DFT results

According to r2SCAN+rVV10, GaN(0001) with 75% of the surface Ga atoms terminated by NH2 and 25% by NH3, after replacement of 2.9 NH2/nm² with Br (1.05 nm² cell) (remark: a rebuilt layer, which a real surface needn't reach; from a provisional projection; the polar slab has an unscreened field) has an average Ga-N back-bond ICOHP before surface modification (bonds that stay intact, surface Ga that receives 1 added Br) of -5.62 eV and a final-state average ICOHP of the unbroken back bonds to N of surface Ga atoms having 1 added Br neighbors of -5.89 eV.